DFT results

crystal & space group & system & functional & remark & result \\
\hline
hydrogen-covered Si(001)-(2×1) surface, apart from the reaction site, with one germanium atom directly underneath that site & - & reaction Ge2H6(g) → GeH3* + GeH3* (dissociative adsorption) at the two atoms of one dimer (bare Si and bare Si), periodic surface cell, 2.36 nm² & r2SCAN+rVV10 & - & shorter of the two new Ge-Si bond distances in the product 2.37 Å; newly formed Ge-Si bond length in the product (longer of two) 2.37 Å \\
lone niobium adatom on suspended monolayer 1H-WS$_2$ with one W and three of its coordinating S atoms missing, cut from the upper surface & - & at the first-order saddle point of the penetration path & r2SCAN+rVV10 & - & height relative to the layer mid-plane (negative below) 0.30 Å; electrons lost by Nb according to Bader charge analysis 1.30 e; atomic moment of niobium by Hirshfeld analysis 0.11 μ_B; total magnetic moment 1 μ_B; closest Nb–S distance 2.43 Å; closest Nb–W distance 2.71 Å \\
a-HfO$_2$ (6.7 OH/nm²) & - & reaction O-H* + Hf(OtBu)4 → O-Hf(OtBu)3* + tBuOH (Hf(OtBu)4 = tetrakis(tert-butoxo)hafnium) at a full inhibitor layer of acetic acid (bound by AcOH + OH* → C2H3O2* + H2O; 6.7 per nm²), less one molecule per cell,, simulation cell cross-section 1.19 nm² & HSE06-D3(BJ)//r2SCAN+rVV10 & not checked against measurements; a surface atom is drawn up, over an unknown barrier; one patch of a glass that a learned potential made & ΔE$_r$ for forming the adsorbed products from the non-interacting reactants -0.23 eV; reaction energy between isolated reactants and isolated products -0.01 eV \\
a-SiO$_2$ (4.1 OH/nm²) & - & adsorbed product of the step OH* + aniline → NHPh* + H2O, adsorption density 0.69 nm⁻² & r2SCAN on r2SCAN+rVV10 geometries & one small patch, and a learned potential made the glass; the surface is metastable, as it has a lower form; the product may have lower forms & vacuum level with the adsorbate relative to that of the adsorbate-free surface -0.05 eV \\
5-layer stack of InSe in AbbA BccB CaaC AbbA BccB stacking & - & stacking notation starts at the bottom, capitals mark anions & HSE06-D3(BJ) on r2SCAN+rVV10 geometries & not checked against measurements; rough at this method's coarser settings & electrostatic potential of the top vacuum region relative to the bottom one 3.2 mV; out-of-plane 2D polarization (positive upward) 0.028 pC/m \\
ScPt$_2$Si & Cmcm & r²SCAN meta-GGA geometry, axes labelled b, c, a from longest to shortest & r2SCAN + SOC & - & areal ballistic conductance for transport normal to the (111) plane 0.411 ×10¹⁵ S/m² \\
interstitially incorporated H$_2$ molecule in amorphous indium-gallium oxide (In:Ga molar ratio of 1:1) & - & mean over sites next to voids & HISS & a learned potential made the glass; not checked against measurements & lowest single-step barrier for H$_2$ → M–H + OH (q = 0) 0.57 eV; minimum energy barrier for one H$_2$ hop to another site at charge 0 0.96 eV \\
gas-phase dissociation iPr-amd⁺ (rearranged) → (CH3)2CHNCNCH(CH3)2⁺ + CH3 & - & parent molecule: the neutral radical of the N,N'-diisopropylacetamidinato ligand & ωB97M-V//ωB97X-D3(BJ) & not checked against measurements & reaction energy for dissociation at 0 K 3.90 eV \\